## Ta-doped 2H-WS2 (P63/mmc) with 3.12% of W sites substituted (5.7×10²⁰ cm⁻³), neutral dopants periodically arranged in the layered bulk, cell fixed to the undoped r2SCAN+rVV10 one, spin-orbit interaction omitted
r²SCAN on r²SCAN+rVV10 geometries results
remark: not checked against measurements
computed forbidden energy gap of the dopant-free host: 1.149 eV

## Lu5Pt3 (P63/mcm), r2SCAN-relaxed structure
r²SCAN + Boltzmann transport with a constant mean free path results
remark: this method missed its lab check; the bands' parts of the mean Hall coefficient nearly cancel, so unequal scattering could change even its sign
apparent carrier concentration from the magnitude of the mean Hall coefficient at 295 K: 20.0 ×10²² cm⁻³
Hall mobility at 295 K normalized to a 1 nm mean free path: 0.169 cm² V⁻¹ s⁻¹

## Cu (Fm-3m), Zr-H pair (Zr on Cu's site and interstitial H), 108-site supercell
r2SCAN results
remark: not checked against measurements; only an order of magnitude, with no vibrational entropy
log10 of the equilibrium association constant K = [XY]/([X][Y]) in dilute solution at 100 °C (pair and free-solute concentrations per host atom): 1.9
log10 of the equilibrium association constant K = [XY]/([X][Y]) in dilute solution at 400 °C (pair and free-solute concentrations per host atom): 1.7

## bixbyite indium oxide (Ia-3), Fe atom occupying an In lattice site, S6-symmetric In site, charge +2, 3 unpaired electrons, no free-carrier scattering
r²SCAN + T-matrix and Boltzmann transport results
remark: this method missed its lab check on dopants that give free carriers; the defect's scattering is probably a little low; leaves out scattering by the defect's spin or reorientation; the change in the bonds probably reaches beyond the atoms calculated
phonon thermal conductivity at 300 K and a defect density of 1 × 10¹⁷ cm⁻³: 13.4 W/mK
lattice thermal conductivity at 300 K for a defect concentration of 1 × 10¹⁸ cm⁻³: 13.4 W/mK
phononic thermal conductivity at 300 K with 1 × 10¹⁹ defects per cubic centimetre: 13.2 W/mK
kph (300 K, defect conc. 1e20 cm⁻³): 12.0 W/mK
300 K lattice thermal conductivity at a defect density of 1E21 cm-3: 7.96 W/mK

## gaseous AlCl2(OMe), name: dichloro(methoxo)aluminium
ωB97M-V//ωB97X-D3(BJ) results
E(cation, optimized) − E(cation, neutral geometry): -0.72 eV

## gas-phase dissociation MoF5(SMe) → MoF5 + SMe
ωB97M-V//ωB97X-D3(BJ) results
remark: not checked against measurements
BDE(0 K): 1.08 eV

## aqueous [Fe(OH)2(H2O)4]⁺, distorted octahedral, sextet
B3LYP-D4/C-PCM with no outer waters results
maximum harmonic frequency ω_max: 3826 cm⁻¹

## α-cristobalite SiO2(101) with 4.9 single silanols per nm², reaction O-Mo(NtBu)2(NMe2)* + H → O-Mo(NtBu)2* + HNMe2 (ligand's removal by a hydrogen atom; following O-H* + Mo(NtBu)2(NMe2)2 → O-Mo(NtBu)2(NMe2)* + HNMe2; the grafted Mo is bonded to one O of the surface), 1.63 nm² cell
transition-state theory on r²SCAN+rVV10 results
remark: not checked against measurements; the surface has already gained unpaired spins
log10 k (s⁻¹) for barrier crossing from the adsorbed state, 100 °C: 8.7
log10 k (s⁻¹) for barrier crossing from the adsorbed state, 200 °C: 9.6
log10 k (s⁻¹) for barrier crossing from the adsorbed state, 300 °C: 10.2
log10 k (s⁻¹) for barrier crossing from the adsorbed state, 400 °C: 10.7

## tantalum disilicide (P6422), (11-21) facet, outer planes as cut: TaSi2/Si/TaSi/Si at depths of 0.0/0.3/0.4/1.8 Å
r²SCAN+rVV10//rev-vdW-DF2 results
remark: not checked against measurements
work function: 4.37 eV
expt.: TaSi2 (P6222): work function 4.71 eV (298 K)

## gas-phase reaction CoCl2 + H2 → CoHCl + HCl
CCSD(T)//PBE0-D3(BJ) results
remark: not checked against measurements; the saddle lies below the separated products; the program warned about an electronic state; oxidative addition wasn't searched
enthalpy of activation at 298 K (one step, relative to separated reactants): 132.5 kJ mol⁻¹

## unimolecular decomposition of the free SrS cation to S + Sr⁺
ωB97M-V//ωB97X-D3(BJ) results
remark: not checked against measurements
ΔE of dissociation at 0 K: 2.86 eV

## Si0.5Ge0.5(100)-(2×1), with one Cl on each dimer atom, one impact of a neutral 25 eV Ar atom, incident along the normal, on a line that passes 0.53 Å from Cl 2.0 Å above the top and 1.22 Å from Ge at the top, slab at 0 K, depths below the host's highest atom, negative above it
r²SCAN molecular dynamics results
remark: one trajectory, not a mean
net potential-energy increase ΔEp after 43.2 fs: 3.20 eV
net potential-energy increase ΔEp after 55.9 fs: 5.04 eV
net potential-energy increase ΔEp after 87.9 fs: 11.55 eV
net potential-energy increase ΔEp after 118.9 fs: 13.29 eV
net potential-energy increase ΔEp after 133.9 fs: 14.84 eV
net potential-energy increase ΔEp after 163.9 fs: 15.30 eV

## InMe3 adsorbed on Si(100)-(2×1), with one Cl on each dimer atom, adsorbed as the whole molecule, 0.85 per square nanometre
r²SCAN+rVV10 results
remark: at best metastable, as a reacted form is lower in r2SCAN+rVV10
surface deformation energy: 0.01 eV
adsorbate deformation energy: 0.00 eV
interaction energy between the deformed adsorbate and the deformed surface: -0.43 eV
nonlocal correlation contribution to the adsorption energy (dispersion): -0.26 eV

## Y-doped polar orthorhombic ZrO2 (Pca2₁) with Y on 6.25% of cation sites and charge-compensating vacancies on 1.56% of O sites, (111) film, biaxial strain ε = 0%, one quasi-random cation arrangement in a Zr30Y2O63 cell
LDA results
remark: not checked against measurements
computed energy gap (counting any defect levels): 3.31 eV

## pair of neutral Cl and Sn atoms in vacuum, energetically most favorable electronic state identified
scalar-relativistic r²SCAN results
energy of the highest occupied orbital at an internuclear distance of 0.25 Å: -2.83 eV
energy of the highest occupied orbital at an internuclear distance of 0.3 Å: -2.63 eV
energy of the highest occupied orbital at an internuclear distance of 0.35 Å: -4.29 eV
energy of the highest occupied orbital at an internuclear distance of 0.4 Å: -1.47 eV
energy of the highest occupied orbital at an internuclear distance of 0.45 Å: -2.05 eV
energy of the highest occupied orbital at an internuclear distance of 0.5 Å: -1.89 eV

## gas-phase dissociative ionization e⁻ + ZnCl(dmp) → ZnCl⁺ + dmp + 2 e⁻, dmp: 3-dimethylaminopropyl
B2GP-PLYP-D3(BJ)//ωB97X-D3(BJ) results
remark: not checked against measurements
thermochemical threshold at 0 K: 12.50 eV

## tantalum (Im-3m), free-standing wire, 0.46 nm across and running along [100],, 3 atoms per period
r2SCAN results
fractional coordination loss 1 − ⟨Z⟩/Z_bulk of the ideal cut (neighbors within 3.44 Å): 62 %
ratio of undercoordinated to total atoms Nuc/N_tot for the ideal bulk truncation: 100 %

## β-silicon nitride, Na atom occupying a Si lattice site
DD-RSH-CAM results
remark: this charge state isn't settled
nearest-neighbour Na–N distance, charge state -2: 2.18 angstrom
Δr(Na) from the lattice site, q = -2: 1.95 angstrom
nearest-neighbour Na–N distance, charge state -3: 2.05 angstrom
Δr(Na) from the lattice site, q = -3: 0.13 angstrom

## amorphous InGaZnO4 (a-InGaZnO4), O atom (bonded to 2 In, 1 Ga and 1 Zn at 1.84 to 2.31 Å), defect-free, melt-quenched sample 1
HSE06 on r²SCAN geometries results
remark: such values missed their lab check; a learned potential made the glass
C_Q (e²qQ/h) of ¹⁷O: 4.72 MHz

## parallel-plate capacitor of wurtzite-type Al0.67Sc0.33N(0001) with both Al(111) plates grounded, 8 cation planes thick, ordered alloy with zigzag chains of the rarer cation, fcc Al strained to fit the film, abrupt single-domain model, with 1 N removed and 1 O added for each outermost cation at its top interface, polarized away from the top interface
TASK on r²SCAN+rVV10 geometries results
remark: not checked against measurements; an electrode reconstructed in the reference capacitor
top-contact Schottky barrier for electrons minus that of the stoichiometric contact: -0.31 eV

## Ir (Fm-3m), W migration by the vacancy mechanism, on Ir's site, paired with a vacancy of Ir
r2SCAN results
tungsten Bader net charge in the minimum-energy state: 1.36 e
magnetic moment of W in the lowest-energy state: 0.0 Bohr magnetons
relaxation volume Ω_rel of the lowest-energy state: -3.9 Å³
minimum W-Ir distance in the ground state: 2.69 angstrom

## gaseous SnMe2, name: dimethyltin
binary-encounter-Bethe (BEB) theory on Hartree-Fock orbitals with an ωB97M-V threshold results
remark: not checked against measurements
electron-impact ionisation rate coefficient for Maxwellian electrons at kT = 2 eV: 8e-16 m³/s
electron-impact ionisation rate coefficient for Maxwellian electrons at kT = 3 eV: 4.5e-15 m³/s
electron-impact ionisation rate coefficient for Maxwellian electrons at kT = 5 eV: 2.2e-14 m³/s
electron-impact ionisation rate coefficient for Maxwellian electrons at kT = 10 eV: 9.2e-14 m³/s

## polar orthorhombic (Pca21) ZrO2 with Ba on 3.12% of the cation sites and compensating vacancies on 1.56% of the O sites, (111) film at +3% biaxial strain, one quasi-random Zr31BaO63 cell, single domain, axis 1 the long one and 3 along the polarization as counted from fluorite
LDA results
remark: not checked against measurements
elastic stiffness constant C11: 284 GPa
elastic stiffness constant C22: 340 GPa
elastic stiffness constant C33: 345 GPa
elastic stiffness constant C23: 106 GPa
elastic stiffness constant C13: 84 GPa
elastic stiffness constant C12: 104 GPa

## pair of neutral K and Mo atoms in vacuum, lowest state found, E_int/Vnn, with Vnn the nuclear repulsion energy
scalar-relativistic r²SCAN results
remark: not checked against measurements
φ(r = 0.6 Å): 0.0434
φ(r = 0.7 Å): 0.0309
φ(r = 0.8 Å): 0.0219
φ(r = 0.9 Å): 0.0152
φ(r = 1 Å): 0.0108
φ(r = 1.1 Å): 0.00788

## amorphous In-Ga-Zn oxide (In:Ga:Zn = 1:4:1), O atom (bonded to 1 In and 2 Ga; 3.54 Å from the defect) at interstitial H (charge +1; as a hydroxyl; nearest metals Ga at 2.5 Å, Ga at 2.5 Å, Ga at 2.7 Å, Ga at 2.7 Å and Ga at 2.8 Å)
r2SCAN results
remark: such values missed their lab check; a learned potential made the glass
C_Q (e²qQ/h) of ¹⁷O: 5.57 MHz
asymmetry ηQ of the quadrupole coupling tensor: 0.47

## CH2C(C)C adsorbed on the Ru (10-15) facet
RPBE//rev-vdW-DF2 results
remark: the same calculation in rev-vdW-DF2 missed its lab check
formation energy with CH4(g) and H2(g) as reference states: 5.34 eV

## interstitial F at the Σ9 (221)[1-10] symmetric tilt grain boundary in CsCl-type RuAl, one solute atom per 0.80 nm²
PBEsol results
remark: not checked against measurements
minimum segregation energy over all sites, referenced to an interstitial site in bulk RuAl (negative = attractive): -2.63 eV

## pair of neutral Os and Bi atoms in vacuum, pair energy minus the sum of the isolated-atom energies, lowest state found
scalar-relativistic MP2 results
remark: not checked against measurements; lacks spin-orbit coupling, which matters here; less sure, as one determinant describes the pair poorly
E_int at R = 1.6 Å: 27.02 eV

## F⁻ binding to [ZnF(H2O)5]⁺ in water (giving [ZnF2(H2O)4] + H2O)
r²SCAN-D4/SMD//B3LYP-D4 with 12 explicit outer waters results
remark: the same calculation in ωB97M-V/SMD missed its lab check; the method's mean absolute error on like measurements is 1.9 log units
log10 of the complex formation constant at 25 °C: -0.1

## Sc-doped polar orthorhombic Hf0.5Zr0.5O2 (Pca2₁) with Sc on 6.25% of cation sites and charge-compensating vacancies on 1.56% of O sites, (111) film, biaxial strain ε = -2%, one quasi-random cation arrangement in a Hf15Zr15Sc2O63 cell
HSE06 on r²SCAN+rVV10 geometries results
remark: not checked against measurements
computed energy gap (counting any defect levels): 5.01 eV

## gas-phase dissociative ionization e⁻ + SnF4(SMe2) → SnF3(SMe2) + F⁺ + 2 e⁻
r²SCAN-D4//ωB97X-D3(BJ) results
remark: not checked against measurements
thermochemical threshold at 0 K: 22.14 eV

## aqueous equilibrium [TaO(OH)4(H2O)]⁻ + C3H4O4 ⇌ [TaO(C3H2O4)(OH)2(H2O)]⁻ + 2 H2O, ligand, in any protonation state: malonate
ωB97M-V/SMD//B3LYP-D4 with 12 explicit outer waters plus a DLPNO-CCSD(T) correction found without them results
remark: not checked against measurements, and ωB97M-V/SMD's mean absolute error on binding constants is 1.8 log units
log_10 K (25 °C): 10.8